Computed values

rhombohedral IrAuS₂ (space group R-3m); r2SCAN-L; electron effective mass m* 0.39 m_e
La2Ir (space group Pnnm); BEEF-vdW; electronic DOS in a window of about ±0.4 eV centered on the Fermi energy 1.031 states/eV per atom